| Formula | Space group | Method | Result |
|---|---|---|---|
| ZnSiN2 | P-6m2 | r2SCAN+D3(BJ) | density of states N(E) averaged over approximately EF ± 0.2 eV 0.258 states/eV per atom; avg. Fermi velocity vF 5.332 10⁵ m/s |
| Ti2Ta2Si3Ge | Pm, monoclinic | GGA-PBEsol | ΔEf -0.43 eV per atom |